## aqueous complexation of [In(H₂O)₆]³⁺ with the dianion C₄H₄O₅²⁻ yielding [In(C₄H₄O₅)(H₂O)₃]⁺ plus 3 H₂O, ligand, in any protonation state: L-malate
DLPNO-CCSD(T)/CBS//B3LYP-D4 plus ωB97M-V/SMD solvation with no outer waters results
remark: the same calculation in ωB97M-V/SMD missed its lab check; the method's mean absolute error on like measurements is 9.5 log units
log10 of the binding constant at 25 °C: 22.4

## 3-atom Ti nucleus on a Mo(110) substrate, lowest-energy 2D structure, lying flat
r2SCAN+rVV10 results
shortest Ti-Ti distance within the cluster: 2.81 Å
shortest distance to a surface Mo atom: 2.53 Å
net Bader charge on the cluster: 1.97 e
net Hirshfeld spin moment on the cluster: 2.3 μB
adhesion energy against the free cluster frozen in this shape (positive if bound): 12.09 eV

## amorphous SiO₂ with 4.1 OH/nm², tricarbonyl(trimethylenemethane)ruthenium adsorbed on a full inhibitor layer of HCOOH (bound by HCOOH + OH* → CHO2* + H2O; 4.1 per nm²), supercell area of 1.45 nm²
optB88-vdW//r2SCAN+rVV10 results
remark: not checked against measurements; one patch of a glass that a learned potential made; the slab has a lower form
molecular adsorption energy (negative if bound): -0.69 eV

## an adlayer of atomic N on Hf/N-terminated HfN(100), 1.03 nm² cell
RPBE//rev-vdW-DF2 results
remark: not checked against measurements; the surface itself rearranges; the program warned about an electronic state
mean formation energy per adsorbate (3.9 per nm², against N2(g)): 0.56 eV
mean formation energy per adsorbate (10.7 per nm², against N2(g)): 0.80 eV
mean formation energy per adsorbate (11.7 per nm², against N2(g)): 0.96 eV